Computed values

formula  space group  theory  formation energy [eV per atom]  expt.
ZnWO4 (zinc tungsten oxide)  I4_1/a  r²SCAN  -2.02  ZnWO4 (monoclinic, P2/c): formation enthalpy -1230.9 kJ/mol (298 K)
Ti3AlN2 MAX phase  -  r2SCAN+rVV10  -1.57  -